DFT results

| formula | space group | case | measured | theory | remark | magnetic moment [μB/atom] |
|---|---|---|---|---|---|---|
| Nb2 Se8 V1 W1 | Pmm2, No. 25 | - | - | r2SCAN+rVV10 | doubtful | 0.20 |
| Co2 Pt1 | P-3m1, No. 164 | +1% biaxial strain in the (0001) plane | - | DFT (PBEsol) | - | 1.24 |
| Mn1 Pb3 S2 Te2 | R-3m, No. 166 | - | - | Hartree-Fock | - | 0.62 |
| Co4 Hf1 In4 Pt4 Zr3 | P-43m, No. 215 | spins up-up-down-down | - | DFT (PBEsol) | - | 0.00 |
| VSn2TaO8 | Immm | - | - | hybrid DFT (HSE06) | - | 0.17 |
| Ni1 Pt1 Rh6 | Cmmm, No. 65 | - | - | DFT (PBEsol) | - | 0.10 |
| O2 Pr1 Rb1 | R-3m, No. 166 | - | - | PBEsol+U+SOC | - | 0.49 |
| Ir1 O6 Rb1 Sb1 | P312, No. 149 | +3.6% shear strain between [11-20] and [0001] | - | DFT (r2SCAN) | - | 0.33 |
| Fe3 Mn1 Ni8 | Fmmm, No. 69 | +3% shear strain between [001] and [010] | - | DFT (PBEsol) | - | 1.32 |
| O15 V8 | P-1, No. 2 | - | - | DFT (PBEsol) | doubtful: the smearing may have much effect on the result | 0.43 |
| cubic perovskite TlNiF₃ | Pm-3m, No. 221 | - | TlNiF3 (6H, P63/mmc): saturation moment per atom = 0.084 μB (77 K) | sX-LDA | not the ground state | 0.40 |
| Co3GaGe2 | P6/mmm | - | - | BLYP | - | 0.08 |
| Au3 Ni4 | C2/m, No. 12 | spins ferromagnetic | - | DFT (r2SCAN) | - | 0.37 |
| BaLa2FeO6 | R-3 | - | - | HSE03 | - | 0.20 |
| Ge3 Mn1 S1 Se3 | Cm, No. 8 | - | - | LMBJ | not the ground state | 0.62 |
| MnCo4In3 | R-3m | +1% biaxial strain in the (0001) plane | - | hybrid DFT (HSE06) | - | 1.26 |